Calculations on the reaction [C4H9S]* + MoO2Cl2 → Cl* + [C4H9S]MoO2Cl at a full inhibitor layer of butanethiol (bound by BuSH → C4H9S* + ½ H2; 5.0 per nm²) on Mo(110), with half a layer of O in threefold hollows (2×1) (1.82 nm² cell) with rev-vdW-DF2//r2SCAN+rVV10 (remark: not checked against measurements; from a constrained structure, not a true saddle; the top may be a constrained point on the way into the layer) yield a transition-state energy (relative to the separated reactants) of 0.94 eV.